r2SCAN on r2SCAN+rVV10 geometries predicts that a Mn atom (in C7H9Mn; bonded to 5 C, and to Si of the surface) of the adsorbed product of the step Si-H* + Mn(EtCp)2 → Si-Mn(EtCp)* + EtCpH on Si(100)-(2×1), with one H on each dimer atom (coverage 0.85 per nm²) (remark: the product may have lower forms) has a Q_Bader of Mn (ground state) of 0.94 e and a ground-state spin moment localized on Mn of 4.13 μ_B. r2SCAN gives vacancy-assisted Mn migration in TiSi₂ (Cmcm, no. 63) (substituting for Ti, with an Ti vacancy partner, cell setting a < c < b) a Q_B(Mn, TS) from Bader charge analysis of 0.16 e, a Mn magnetic moment at the saddle point of 2.35 μ_B, a relaxation volume ΔV_rel at the transition state of 8.6 Å3, a minimum Mn-Si distance at the transition state of 2.22 Å and a minimum Mn-Ti distance at the transition state of 2.88 Å. r2SCAN predicts that Mn migration by the vacancy mechanism in TaN (P-6m2) (on N's site, paired with a vacancy of N) has a Bader charge of Mn in the lowest-energy configuration of -1.11 e, a μ(Mn) in the lowest-energy state of 0 μ_B, a ΔV_rel (ground state) of 10.9 Å3, a shortest Mn–N interatomic distance in the most stable configuration of 2.05 Å and a shortest Mn–Ta interatomic distance in the most stable configuration of 2.22 Å.